Q: What does DFT (r2SCAN) give for Au on Ni's site in amorphous Ni60Nb40 (mean over sites) (remark: not checked against measurements; a learned potential made the glass; only 2 sites gave a value; sites were chosen for an easy hop of the host's atom)?
A: The binding energy to a neighboring Ni vacancy (positive = attractive) is 0.29 eV and the jump barrier into an adjacent nickel vacancy is 0.21 eV.